Sr3PdAs4 [Immm] by SCAN -> density of electronic states g(E) within roughly 0.2 eV on either side of the Fermi level 0.235 states/eV per atom
TaAgZnIn [#99] by LDA -> density of electronic states g(E) within roughly 0.2 eV on either side of the Fermi level 0.298 states/eV per atom, average band velocity magnitude at EF 5.811 10⁵ m/s
MoAl₅ [#38] by r2SCAN -> density of electronic states g(E) within roughly 0.2 eV on either side of the Fermi level 0.422 states/eV per atom, isotropically averaged Drude plasma energy 5.760 eV, directionally averaged resistivity–mean free path product 11.56 10⁻¹⁶ Ω m²
TaMoS₃Te [#156], +1% biaxial strain in the (0001) plane by LDA -> density of electronic states g(E) within roughly 0.2 eV on either side of the Fermi level 0.680 states/eV per atom, largest on-site spin moment 0.000 μB
TaRuNiCu [#47], -1.6% biaxial strain in the (001) plane by r2SCAN -> density of electronic states g(E) within roughly 0.2 eV on either side of the Fermi level 0.179 states/eV per atom, average band velocity magnitude at EF 4.276 10⁵ m/s, E_strained − E_unstrained 9.469 meV per atom, average in-plane stress (σxx + σyy)/2 (tensile > 0) -7.447 GPa
Ti₂W₂C₃ [#139] by LAK -> density of electronic states g(E) within roughly 0.2 eV on either side of the Fermi level 0.479 states/eV per atom
VCo3Al2 [P4/mmm], +2.4% uniaxial strain along [001] by PBEsol -> density of electronic states g(E) within roughly 0.2 eV on either side of the Fermi level 0.831 states/eV per atom, DOS spin polarization near EF 30.90 %, largest on-site spin moment 0.646 μB, E_strained − E_unstrained 3.534 meV per atom, uniaxial stress σ (positive in tension) 2.935 GPa
ordered YGa₀.₅Al₀.₅ [#123] by optB88-vdW -> density of electronic states g(E) within roughly 0.2 eV on either side of the Fermi level 0.402 states/eV per atom, average band velocity magnitude at EF 4.901 10⁵ m/s
PtAu₂Zn [#99], on the lattice of NiAu2Zn by HSE06 -> density of electronic states g(E) within roughly 0.2 eV on either side of the Fermi level 0.199 states/eV per atom, average band velocity magnitude at EF 12.16 10⁵ m/s
TaCu [#65], on the lattice of TaAl by LDA -> density of electronic states g(E) within roughly 0.2 eV on either side of the Fermi level 0.870 states/eV per atom, average band velocity magnitude at EF 5.212 10⁵ m/s
In2GaAsBi2 [Cm], on the lattice of In2GaAsSb2 by SCAN -> density of electronic states g(E) within roughly 0.2 eV on either side of the Fermi level 0.371 states/eV per atom
MoNb₃C₂N₂ [#156] by optB86b-vdW -> density of electronic states g(E) within roughly 0.2 eV on either side of the Fermi level 0.313 states/eV per atom
ordered LaSn₀.₂₅Ge₀.₇₅ [#8], -2% biaxial strain in the (010) plane by SCAN -> density of electronic states g(E) within roughly 0.2 eV on either side of the Fermi level 0.837 states/eV per atom
Pt₂CuZn [#139] by WC -> density of electronic states g(E) within roughly 0.2 eV on either side of the Fermi level 0.368 states/eV per atom, average band velocity magnitude at EF 7.673 10⁵ m/s
SrAg₂Al₃ [#191] by BEEF-vdW -> density of electronic states g(E) within roughly 0.2 eV on either side of the Fermi level 0.317 states/eV per atom
NbMo₂Si₆ [#21], +2% biaxial strain in the (001) plane by HSE06 -> density of electronic states g(E) within roughly 0.2 eV on either side of the Fermi level 0.223 states/eV per atom, E_strained − E_unstrained 14.43 meV per atom, average in-plane stress (σxx + σyy)/2 (tensile > 0) 8.185 GPa